Simulation summary

compound; symmetry; case; functional; N(E) within ~0.2 eV of EF [states/eV per atom]
TaSnSe4; C2/m; sheet, 1 layer; r²SCAN+rVV10; 0.251